At the LAK ΔSCF on r2SCAN geometries level, an In atom (neighbours O at 2.06, 2.09, 2.09, 2.18, 2.40 and 2.53 Å; nearest metal Ga at 2.95 Å; 2.69 Å from the defect) at interstitial H (charge +1; as a hydroxyl; nearest metals Ga at 2.5 Å, In at 2.6 Å, Ga at 2.6 Å, In at 2.7 Å and In at 2.9 Å) in amorphous In-Ga oxide (In:Ga = 1:2) (remark: not checked against measurements; a learned potential made the glass; without the cell's charged background, about 0.2 eV higher per unit of positive charge) shows an In 3d core-level binding energy shift relative to the In average in the defect-free film of 0.56 eV. According to RPBE//rev-vdW-DF2, CH3CH(CH3)OH adsorbed on Mo(110) precovered with 2.3 acac per nm² (1.75 nm² cell, acac: acetylacetonate) (remark: the same calculation in rev-vdW-DF2 missed its lab check on clean surfaces; the layer has a lower arrangement that the search missed; the clean surface's cell may differ in width) has a coverage-induced change in adsorption energy from the clean surface (positive if weaker) of 0.97 eV. At the rev-vdW-DF2 level, the decomposition of surface-bound Mo(PF3)5 to surface-bound Mo(PF3)4 and PF3 on silicon-terminated Mo5Si3(110) shows a TS Mo···P distance (bond cleavage) of 3.09 Å, a magnitude of the TS imaginary frequency with the slab atoms held fixed of 81 cm^-1, a q_Bader(ads) at the TS of -0.27 e and a ΔZPE‡ (forward) of -0.04 eV. According to TASK on r2SCAN geometries, InSb (F-43m) with Si on 1.56% of the In sites (2.3×10²⁰ cm⁻³) (periodic array of neutral dopants, at the undoped r2SCAN+rVV10 lattice, no spin-orbit coupling) (remark: the same calculation in HSE06 missed its lab check; the sampled k-points may miss some valleys) has a Fermi energy referenced to the VBM of 1.263 eV, an energy upshift ΔE of the fundamental absorption edge of 0.923 eV, an electron optical effective mass of 0.176 m_e and a ħω_p of 1.33 eV.